Calculated properties

β-lithium iron phosphate by r²SCAN+U -> avg. spin mag. moment per Fe (own + induced) 4 μ_B
Mn5SnCl12 (C2/m) by r²SCAN+U+rVV10 -> in-plane conduction-band effective mass 1.4 m_e, electron DOS mass m_de 3.8 m_e, effective density of states for electrons at T = 300 K 1.8e+20 cm^-3, energy separation to the next conduction band of the same spin 0.00 eV, energy distance to the bottom of the conduction band of opposite spin 0.27 eV, hole effective mass 7.7 m_e
hexagonal AgCuGa₂O₄ (P6̄m2) by DFT (r2SCAN) -> electron eff. mass (ab plane) 0.58 m_e, electron mass parallel to the c-axis 0.37 m_e
rhombohedral CuF₆Os (R3̄) by DFT (r2SCAN) -> volume per atom 12.7 Å³ per atom
hexagonal Al₃FeTi₂ (P6₃/mmc) by DFT (r2SCAN) -> Fe–Al nearest-neighbor distance 2.50 Å, Ti–Al nearest-neighbor distance 2.89 Å
Y2Ta4Zn3C3 (C2/c) by DFT (r2SCAN) -> average QTAIM charge of Y 1.68 e, average QTAIM charge of Ta 1.29 e, average QTAIM charge of Zn -0.83 e, average QTAIM charge of C -2.01 e
tetragonal ErS₂ (P4/nmm) by DFT (r2SCAN) -> real part of the relative permittivity at 633 nm -0.80, optical dielectric constant (imaginary part, 633 nm) 1.3
monoclinic As₂KPd₂Rb₃ (Pm) by r²SCAN+rVV10 -> ρλ along the worst axis 860 ×10⁻¹⁶ Ω m², current spin polarisation P -19 %
monoclinic AlNTi₃ (C2/m) by DFT (r2SCAN) -> computed band gap 0.00 eV
tetragonal WOBr₄ (tungsten oxytetrabromide) (I4/m) by r²SCAN + spin-orbit coupling -> r²SCAN energy gap with spin-orbit interaction 0.96 eV
tetragonal Au₄Ba₂InSi₃ (P4̄m2) by DFT (r2SCAN) -> R at λ = 450 nm 46 %, R at λ = 550 nm 53 %, R at λ = 633 nm 53 %, R at λ = 650 nm 54 %
tetragonal CuHfNi₂ (I4/mmm) by DFT (r2SCAN) -> width of the hyperbolic region 0.00 eV, average interband dielectric loss factor ε″ over the 800–2500 nm band 19
trigonal Cl₆Cs₂LiV (P3̄m1) by r²SCAN+U+rVV10 -> volume per atom 26.4 Å³ per atom
tetragonal AlNbNi₁₄ (P4/mmm) by DFT (r2SCAN) -> net magnetic moment μ 0.40 μB/atom
orthorhombic CaGa₆Sc₂ (Immm) by DFT (r2SCAN) -> orbital-resolved DOS at E_F for Ca 3d (eV⁻¹ per Ca atom) 0.19, orbital-resolved DOS at E_F for Sc 3d (eV⁻¹ per Sc atom) 0.52, orbital-resolved DOS at E_F for Ga 4s (eV⁻¹ per Ga atom) 0.018, orbital-resolved DOS at E_F for Ga 4p (eV⁻¹ per Ga atom) 0.11
tetragonal Ir₂MgV (P4/mmm) by DFT (r2SCAN) -> magnitude of m_s(V) with SOC 0.61 μ_B, net μ_spin (SOC) 0.65 μB per formula unit